{"formula": "tetragonal Ca2PdIn8", "sg": "No. 123", "case": "Ti substitutional on Ca, 12.5% Ti doping", "xc": "r²SCAN", "density of states within about 0.4 eV of the Fermi energy [states/eV per atom]": 0.419}
{"formula": "monoclinic ZrTiSe4", "sg": "No. 10", "xc": "vdW-DF3-opt1", "density of states within about 0.4 eV of the Fermi energy [states/eV per atom]": 0.288}
{"formula": "monoclinic TiSn2TaSe5S3", "sg": "No. 6", "xc": "LDA", "density of states within about 0.4 eV of the Fermi energy [states/eV per atom]": 0.295}
{"formula": "FeAl2", "sg": "Fd-3m", "case": "Si substituting for Al (14-fold site), 1 in 16", "xc": "AM05+SOC", "density of states within about 0.4 eV of the Fermi energy [states/eV per atom]": 0.656, "total spin moment ms of the cell [μ_B]": 0.011, "max. atomic spin moment ms [μ_B]": 0.030}